- rhombohedral GeTe, interstitial ruthenium atom: HSE06 distance from the Ru atom to its nearest neighbour, Ge (charge +1) 2.46 Å, distance from the Ru atom to its nearest neighbour, Ge (charge 0) 2.44 Å, distance from the Ru atom to its nearest neighbour, Ge (charge -1) 2.47 Å, distance from the Ru atom to its nearest neighbour, Ge (charge -2) 2.42 Å
- diamond-cubic Ge, substitutional ruthenium: HSE06 distance from the Ru atom to its nearest neighbour, Ge (charge 0) 2.38 Å, displacement of the Ru atom from the lattice site (charge 0) 0.08 Å, distance from the Ru atom to its nearest neighbour, Ge (charge -1) 2.35 Å, displacement of the Ru atom from the lattice site (charge -1) 0.10 Å